formula & symmetry & method & remark & highest Γ-point phonon frequency [cm^-1] \\
\hline
strontium aluminum tantalate (Sr$_{2}$AlTaO$_{6}$) & I4/m, No. 87 & PET-MAD-S 1.6 (machine-learned potential) & without LO-TO splitting & 862 \\
Co$_{5}$Fe & P$\bar{6}$2m, No. 189 & MEAM (force field) & without LO-TO splitting & 288 \\